Simulation summary

solid C9H19BN2 (SMILES [BH3-]c1n(C(C)C)cc[n+]1C(C)C), crystal of discrete molecules packed in P21/c, 4 f.u. in the primitive cell / rev-vdW-DF2 (remark: this method missed its lab check on differences between like compounds; probably too high, as the crystal has no thermal expansion or disorder; a very soft mode may overstate the entropy and pressure) / molar entropy of sublimation at T = 298 K and p = 1 bar 240 J/(mol K)